Computed values

Crystal, Symmetry, System, Theory, Result
SmYFe6, "R3m, rhombohedral", -, DFT-PBE, energy of formation 0.0 eV/atom
ZnCdNi4O8, "F-43m, cubic", -, revPBE, net moment 0.3 μB/atom
SnGe, Imm2, -, DFT-PBEsol, volume 29 Å³/atom
HfTaN2, "P-6m2, hexagonal", +1.5% [0001] uniaxial strain, DFT (r2SCAN), volume 11 Å³/atom